{"formula": "rhombohedral CaAl2O7B2", "sg": "R32", "xc": "DFT (r2SCAN)", "r2SCAN band gap before spin-orbit correction [eV]": 5.38}